a single interstitial Na atom in a-Ru₇₂B₂₈ (atom relaxed after insertion at the largest voids, unweighted mean over sites) was studied in RPBE on r2SCAN geometries (remark: not checked against measurements; a learned potential made the glass; other atoms move most in some hops), where its solution energy at the easiest hop's saddle (against bulk Na) equals 4.41 eV.
an extra Zn atom in amorphous Ru70Ta30 (relaxed from the largest voids, mean over sites) was studied in PBEsol on r2SCAN geometries (remark: not checked against measurements; a learned potential made the glass; some hops end in hardly any well; other atoms move most in some hops), where its solution energy at the easiest hop's saddle (against bulk Zn) equals 1.53 eV.